Simulation summary

r2SCAN meta-GGA run on Pt2NiCuAl4 (space group P4mm, No. 99) finished: density of states within about 0.4 eV of the Fermi level = 0.306 states/eV per atom
HSE03 run on La5Ru2Au (space group Fmmm, No. 69) finished: density of states within about 0.4 eV of the Fermi level = 0.791 states/eV per atom
optB88-vdW run on Co3Pt2Ni3 (space group P-4m2), neutral Pt-on-Ni antisite (next to 4 Co, 4 Ni and 4 Pt), 32-atom cell finished: density of states within about 0.4 eV of the Fermi level = 1.285 states/eV per atom, spin polarisation near the Fermi level = -52.96 %, net spin moment of the cell = 31.05 μB, largest spin moment on one atom = 1.796 μB
HSE06 hybrid DFT run on Co2Ga3 (space group P-3m1, No. 164), Hg dopant on a Ga site (11-fold site), 11.1% Hg finished: density of states within about 0.4 eV of the Fermi level = 0.209 states/eV per atom, spin polarisation near the Fermi level = -3.70 %, net spin moment of the cell = 7.956 μB, largest spin moment on one atom = 1.732 μB
DFT (PBEsol) run on Ta2Mo (space group P-3m1, No. 164), neutral C interstitial, 36-atom cell finished: density of states within about 0.4 eV of the Fermi level = 0.845 states/eV per atom
DFT (PBEsol) run on TiTaIr2 (space group P4/mmm, No. 123), Mo dopant on a Ta site, 1 in 8 finished: density of states within about 0.4 eV of the Fermi level = 0.705 states/eV per atom
DFT-LDA run on Mg3Y3PdGa2 (space group P31m), neutral Pd-on-Ga antisite, 27-atom cell finished: density of states within about 0.4 eV of the Fermi level = 0.781 states/eV per atom
r2SCAN meta-GGA run on YbAu4 (space group C2/m), Li substituting for Au, 1 in 24 (remark: doubtful: two programs disagree under PBEsol) finished: density of states within about 0.4 eV of the Fermi level = 3.062 states/eV per atom
r2SCAN-L run on Zr4GaN2S (space group P-6m2, No. 187) finished: density of states within about 0.4 eV of the Fermi level = 0.412 states/eV per atom
DFT (PBEsol) run on BaCuZnAl (space group R3m, No. 160), Si dopant on an Al site, 1 in 8 finished: density of states within about 0.4 eV of the Fermi level = 0.562 states/eV per atom
DFT (PBEsol) run on Nb2CrMn (space group Fm-3m), neutral Mn vacancy, 32-atom cell finished: density of states within about 0.4 eV of the Fermi level = 0.871 states/eV per atom
SOGGA11 run on Pt2ZnSi2 (space group C2/m) finished: density of states within about 0.4 eV of the Fermi level = 0.270 states/eV per atom